According to PBEsol, Si: silicon with 2 Na and 1 H added, and 1 Si removed, in charge state −1, structure b91398 has an energy relative to the starting structure of 0.11 eV.
At the PBEsol level, InSe: monolayer InSe with 2 O added and 1 Se removed, structure 7251d4 shows an energy relative to the starting structure of -0.30 eV.
At the PBEsol level, SiO2: α-quartz with 2 O removed, structure e52329 shows an energy relative to the starting structure of -0.01 eV.
According to r2SCAN, GaN: GaN with 3 F added and 1 Ga removed, in charge state +1, structure ad4c2d has an energy relative to the starting structure of 0.30 eV.
According to r2SCAN, Ru: the Ru(0001) surface with 1 C, 2 N and 2 H added, structure 06a452 has an energy relative to the starting structure of -0.33 eV.
According to PBEsol, SiC: 4H-SiC with 2 C, 1 F and 1 N added, in charge state +1, structure c7aa61 has an energy relative to the starting structure of -3.96 eV.
According to PBEsol, Al2O3: α-Al2O3 with 1 O and 1 H added, in charge state −1, structure 98107f has an energy relative to the starting structure of -0.23 eV.
According to r2SCAN, ZrO2: monoclinic ZrO2 with 3 O removed, in charge state +1, structure c5dd57 has an energy relative to the starting structure of -0.41 eV.